At the r2SCAN+rVV10 level, an O atom (bonded to H and C, and to Ga of the surface) of intact adsorbed iPrOH on bare, unpassivated (110) In₀.₅Ga₀.₅As (adsorbed at an areal density of 0.69/nm²) (remark: the alloy is an ordered stand-in) shows an internuclear distance of the oxygen-hydrogen bond of 0.98 angstrom, an internuclear distance of the oxygen-carbon bond of 1.46 angstrom, an oxygen–gallium bond distance to the surface of 2.06 angstrom and a Δz above the uppermost heavy atom of the adsorbate-free surface of 0.9 angstrom.
According to r2SCAN with HSE06 band edges, the point defect Co_Zn in ordered Mg₀.₂₅Zn₀.₇₅Se (space group P4̄3m, #215) (alloy with ordered site occupancies, growth conditions best suited to forming the defect, μ_Co − μ_Co(elemental) = 0 eV, μ_Zn − μ_Zn(elemental) = -1.05 eV) (remark: not converged with the cell's size; not checked against measurements) has an energy of formation for net charge +1 with the electron chemical potential at the VBM of 0.04 eV.
At the DD-PBE0 on r2SCAN geometries level, an extra Sr atom in porous OSG (SiCOH) with CH3:Si = 2:3 (charge state +2, EF at midgap, averaged over the lowest-energy site of each cell) (remark: not checked against measurements; the glass is a bond-switching model) shows an incorporation energy relative to an isolated Sr atom of -4.28 eV.
According to RPBE//rev-vdW-DF2, CH₃CH₂I* → C₂H₅* + I* on Rh(111) with 2.5 Me-amd per nm² (1.57 nm² cell, Me-amd: N,N'-dimethylacetamidinate) (remark: the reactant is unbound in this method, so this means little) has a barrier height from the adsorbed reactant to the transition state of 0.85 eV.
According to PBEsol on rescaled r2SCAN geometries, a free-standing 0.71 nm thick (0001) film of WC (space group P-6m2) (5 atomic layers, both faces W-terminated, with 6.8 F atoms/nm² adsorbed in an ordered layer on the top face) (remark: this method missed its lab check on elements' work functions) has a mean work function φ (upper and lower surfaces) of 4.51 eV.
According to PBEsol ΔSCF on r2SCAN geometries, F on O's site next to Zn on Ga's site in β-Ga2O3 (space group C2/m) (charge 0, on the O site with 3 Ga at 1.84 to 1.94 Å and the Ga site with 4 O at 1.84 to 1.87 Å, atom: O with 2 Ga at 1.81 to 1.88 Å and 1 Zn at 1.87 Å, 1.9 Å from the defect) (remark: such values missed their lab check) has an O 1s binding energy shift with respect to the corresponding site in the pristine bulk of -0.50 eV and a ΔEB(O 1s) relative to the perfect-crystal O site average of -0.39 eV.
According to r²SCAN, a Zn atom (bonded to 4 O; to 5 O without the defect; 2.50 Å from the defect) at an O vacancy (charge 0; the missing O was bonded to 4 Zn; nearest metals Zn at 1.6 Å, Zn at 1.7 Å, Zn at 1.8 Å, Zn at 2.5 Å and In at 3.0 Å) in amorphous In-Zn oxide (In:Zn = 1:5) (remark: not checked against measurements; a learned potential made the glass; it may ionize in a larger cell; with the core hole its sign may differ) has a Zn 1s binding energy shift without final-state effects, relative to the Zn average in the defect-free film of 0.37 eV and a Zn 1s binding energy shift without final-state effects, relative to the same atom in the absence of the defect of 0.36 eV.
At the PBEsol on HSE06 geometries level, Ga on Mg's site next to a vacancy of Mg in MgO (space group Fm-3m) (charge 0, spin 1/2, about Cs symmetry, nucleus: Ga with 6 O at 1.95 to 2.13 Å, part of the defect, 4.6 Å from the atom with the most spin) (remark: HSE06, which gave the structure, may spread the hole too far; the isotropic part lacks core polarization) shows a gallium-69 contact hyperfine constant of -2.90 MHz and a dipolar hyperfine coupling T(⁶⁹Ga) (A∥ = A_iso + 2T) of 0.28 MHz.
At the r2SCAN + a Boltzmann size-effect model level, LiRh₃ (space group Imm2, #44) ((001)-oriented single crystal, current direction [100], completely diffuse boundary scattering at the surfaces) (remark: not checked against measurements; its bulk resistivity comes from a calculation that missed its lab check) shows a square-wire resistivity at 295 K and 5 nm linewidth of 11.9 μΩ·cm, a square-wire resistivity at 295 K and 10 nm linewidth of 9.75 μΩ·cm and a square-wire resistivity at 295 K and 20 nm linewidth of 8.60 μΩ·cm.
At the r2SCAN on HSE06 geometries level, the Be_C–Hᵢ center in C (space group Fd3̄m, #227) (charge 0, spin 1/2, about Cs symmetry, nucleus: Be with 1 H at 1.25 Å and 4 C at 1.58 to 1.87 Å, part of the defect, 1.8 Å from the atom with the most spin) (remark: probably depends on the cell's size) shows an isotropic part of the beryllium-9 hyperfine coupling tensor of -0.29 MHz, a dipolar hyperfine coupling constant T of ⁹Be (A∥ = a_iso + 2T) of -2.13 MHz, a beryllium-9 nuclear quadrupole coupling constant (NQCC) of -2.35 MHz and a Voronoi spin population of the atom of 0.058 electrons.
According to r²SCAN, Sc-doped polar orthorhombic Hf₀.₅Zr₀.₅O₂ (Pca2₁) with Sc on 12.5% of cation sites and charge-compensating vacancies on 3.12% of O sites (biaxially strained (+2%) (111) film, single Hf₁₄Zr₁₄Sc₄O₆₂ SQS, coherent polarization reversal by exchange of the polar and nonpolar spacer layers) (remark: the same calculation in r2SCAN+rVV10 missed its lab check; the polar phase is strongly distorted; real films switch at far lower fields) has an intrinsic coercive field for forward switching, from the steepest slope of the energy path of 4.0 MV/cm and an Ec,int from the path's maximum slope, backward direction of 3.5 MV/cm.
At the HSE06-D3(BJ)//r2SCAN+rVV10 level, the reaction Si-H* + SiH(NMe2)3 → Si-SiH(NMe2)2* + HNMe2 (ligand exchange on a hydrogen-ended surface) on silicon (111) surface with one Si–H bond per top-layer atom (calculated in a cell of 1.15 square nanometers) (remark: its k-points omit Γ, so the gap may be too wide; the saddle covers only part of the step) shows a computed thin-slab band gap with surface states for the activated complex of 1.85 eV.
At the rev-vdW-DF2 level, the reaction Ru(MeCp)2* → Ru(MeCp)* + (MeCp)* on Ru(0001) precovered with 7.5 O per nm² (1.59 nm² of surface per periodic cell) (remark: this method missed its lab check on clean surfaces' barriers; the clean surface was searched harder than the layer; DFT didn't follow the whole path; the clean surface's value is doubtful) shows a transition-state destabilization relative to the clean surface, both energies referenced to the gas (positive = less stable) of 0.61 eV.
According to r2SCAN with half a core hole, an O atom (neighbours Ga at 1.83 Å (which has 4 O), Zn at 1.98 Å (5 O), In at 2.14 Å (6 O), Zn at 2.35 Å (5 O)) in amorphous indium gallium zinc oxide with an atomic ratio of In:Ga:Zn = 5:1:6 (melt-quench model no. 5, without defects, 1 eV smearing, energy calibration from the experimental ZnO peak position) (remark: not checked against measurements; a learned potential made the glass) has a cross section at the 1st of 2 maxima in the O K-edge NEXAFS spectrum of 0.95 Mb and a X-ray absorption cross-section σ at the 2nd of 2 O K-edge peaks of 1.31 Mb.
According to rev-vdW-DF2, the reaction IrF6* → IrF5* + F* on Al/Ir-terminated IrAl(110) precovered with 7.8 H per nm² (1.02 nm² cell) (remark: this method missed its lab check on clean surfaces' barriers; the layer rearranges into a higher form than its reference, and a lower one may exist; the clean surface's value is doubtful) has a transition-state destabilization relative to the clean surface, both energies referenced to the gas (positive = less stable) of -0.10 eV.
At the r2SCAN+rVV10 level, the band of the symmetric stretch of H bonded to Mo and Si (mixed with the antisymmetric stretch of H bonded to Mo and Si; 2 modes per cell) at the reacting site after the step SiH3(NiPr2) → SiH3* + NiPr2* on clean Mo(110) surface (cell covering 1.1 square nanometres) (remark: not checked against measurements; the product may have lower forms) shows an IIR per cell (E ⊥ surface) of 13 km/mol.
According to r2SCAN ΔSCF on r2SCAN+rVV10 geometries, an O atom (bonded to O, and to 2 Ga of the surface) of intact adsorbed O2 on bare GaAs(110) (coverage 0.74 per nm²) (remark: not checked against measurements; a bond of the surface opens) has an O 1s binding-energy shift excluding final-state relaxation, relative to O coordinated to 2 H in gaseous H₂O of 2.05 eV.
According to r2SCAN molecular dynamics, the recoil ejection of Al(NH2) from the surface of AlN(0001) with every top Al capped, three quarters by NH₂ and one quarter by NH₃ (13.92 eV of recoil energy imparted along the outward normal to the entire Al(NH₂) moiety, attached via 3 Al–N bonds with its Al lying 2.42 Å beneath the topmost atom, 1.00 nm² simulation cell, 0 K, single run) (remark: may be off, as the trajectory didn't conserve energy well) has an Al(NH₂)₂ desorption angle, measured from the normal as it comes clear of 40 °, an in-plane centre-of-mass kinetic energy of the Al(NH₂)₂ group as it comes free of 0.25 eV, a kinetic energy of Al(NH₂)₂ in its center-of-mass frame as it clears the surface of 0.35 eV, a slab kinetic energy at the moment of Al(NH₂)₂ escape of 2.43 eV and a largest substrate-atom displacement u_max at the instant the emitted Al(NH₂)₂ gets clear of 0.99 angstrom.
At the r²SCAN level, a Zn atom (neighbours O at 1.91, 1.94, 1.98 and 2.14 Å; nearest metal Ga at 2.76 Å; 2.2 Å from the defect) at interstitial H (charge +1; as a hydroxyl; nearest metals Zn at 2.2 Å, Zn at 2.5 Å, Ga at 2.7 Å, Zn at 2.7 Å and Ga at 2.8 Å) in amorphous Ga-Zn oxide (Ga:Zn = 1:1) (remark: such values missed their lab check; a learned potential made the glass; includes a lasting rearrangement of the glass) shows a C_Q(⁶⁷Zn) of 26.8 MHz and a ηQ of 0.83.
According to r²SCAN, O on N's site with added H near the interface of Al2O3 on GaN(0001) (interface 1 (Al₂O₃ on Ga-polar GaN(0001)), 0.9 Å into the GaN) (remark: one site in one model; not checked against measurements) has a H binding energy at fixed charge state q = 0 (free-atom reference, positive = bound) of 2.41 eV, an energy released on binding a free H atom when EF lies at the top of the GaN valence band of 3.35 eV, an energy released on binding a free H atom with the Fermi level in the middle of the GaN band gap of 2.17 eV and an E_bind(H) (isolated-atom reference, exothermic positive, EF = E_CBM of GaN) of 1.70 eV.
At the r2SCAN+rVV10 level, an unsupported 6-cation-layer (001) slab cleaved from ferroelectric o-HfO₂ (Pca21) (polar direction c, 1×2 lateral cell, positive face capped with 2 OH⁻ and negative face with 2 H⁺, 1 Ca atoms on the Hf sublattice and 1 vacant O site per 52 Å² cell, dopants confined to the outermost cation layer of the negative-polarity face) (remark: not checked against measurements) shows a layer-resolved mean bond-vector change on doping, cation layer 1 from the positive polar surface of 0.00 angstrom, a layer-resolved mean bond-vector change on doping, cation layer 2 from the positive polar surface of 0.01 angstrom, a layer-resolved mean bond-vector change on doping, cation layer 3 from the positive polar surface of 0.02 angstrom, a layer-resolved mean bond-vector change on doping, cation layer 4 from the positive polar surface of 0.06 angstrom, a layer-resolved mean bond-vector change on doping, cation layer 5 from the positive polar surface of 0.28 angstrom and a layer-resolved mean bond-vector change on doping, cation layer 6 from the positive polar surface of 0.65 angstrom.
According to rev-vdW-DF2, Nb substituting for one Si atom at a depth of 5.3 Å in Si-terminated ZrSi₂(021) (axes c < a < b, Nb relaxes off the site) has a Δz of Nb from the topmost clean-surface atoms (positive outward) of -4.39 angstrom, an off-site displacement of Nb of 0.90 angstrom, a nearest Nb–Si separation of 2.46 angstrom, a nearest Nb–Zr separation of 2.75 angstrom, a Bader charge on Nb of 0.35 e and a largest host-lattice atomic displacement u_max of 0.30 angstrom.
According to DD-PBE0 on HSE06 geometries, the Sr_Hf–Ta_Hf center in ordered Hf₀.₅Zr₀.₅O₂ (space group Pc, #7) (polar orthorhombic phase, Hf and Zr in alternate (001) planes, charge -2, spin 1/2, about C1 symmetry, nucleus: Hf with 7 O at 2.03 to 2.26 Å, 3.75 Å from the atom with the most spin) has a Voronoi spin population of the atom of 0.006 electrons.
At the r2SCAN ΔSCF on r2SCAN+rVV10 geometries level, an F atom (bonded to Si; one of 2 alike) of intact adsorbed SiF4 on hydroxylated (001) surface of anatase TiO₂ with 4.7 terminal OH groups per nm² (adsorbed at an areal density of 0.78/nm²) (remark: not checked against measurements; the real surface's full reconstruction is left out) shows a chemical shift ΔEb of the fluorine 1s binding energy relative to fluorine bonded to silicon in SiF₄ vapour of -2.45 eV, a F 1s binding-energy shift excluding final-state relaxation, relative to F bound to Si in gaseous SiF₄ of -0.97 eV and a final-state component ΔE_final of the F 1s shift from F bonded to Si in SiF₄ gas of -1.48 eV.